Computed values

Crystal  System  Method  Remark  Result
a-SiO2 (4.1 OH/nm²)  loss peak (mostly the Si-O stretch of O bonded to Hf and Si) in the infrared difference spectrum (after less before, reacting groups only, field normal to the surface, 20 cm-1 line width) of the step (O)2Hf(NEtMe)2* + H2O → (O)2Hf(NEtMe)(OH)* + HNEtMe (earlier: Hf(NEtMe)4 binds at O-H and loses NEtMe as HNEtMe, then the grafted group loses NEtMe as HNEtMe to another O-H), 1.5 nm² surface cell  r²SCAN+rVV10  such values missed their lab check in r2SCAN+rVV10; one small patch, and a learned potential made the glass; the product may have lower forms  harmonic wavenumber 998 cm-1
hydroxylated monoclinic HfO2(001) slab carrying 7.6 bridging OH groups per square nanometer  band of the bend of OH bonded to two Hf (mixed with the antisymmetric Hf-O stretch of OH bonded to two Hf; the 5th highest in wavenumber of 5 such; one mode per cell) at the reacting site before the step O-H* + HfCl4 → O-HfCl3* + HCl, 1.1 nm² surface cell  GGA-PBEsol  such values missed their lab check in r2SCAN+rVV10; less sure, as it couples to atoms that were held  harmonic wavenumber 409 cm-1
GaN (gallium nitride)  complex of a zinc atom occupying a gallium lattice site and interstitial fluorine, charge -1, Cs symmetry, local vibrational mode: the highest of 6, mostly of atoms other than the defect's F  HSE06 at r²SCAN's lattice  may lie within the host's longitudinal optical band  harmonic wavenumber 772 cm-1
clean (2 × 1) Si(001) surface  band of the antisymmetric Ge-H stretch of GeH3 bonded to Si (one mode per cell) at the reacting site after the step GeH4(g) → GeH3* + H* (at the two atoms of one dimer (bare Si and bare Sn)), 2.4 nm² surface cell  r²SCAN+rVV10  the product may have lower forms  harmonic wavenumber 2148 cm-1; anharmonic wavenumber (Morse estimate) 2071 cm-1; harmonic wavenumber with D in place of H 1532 cm-1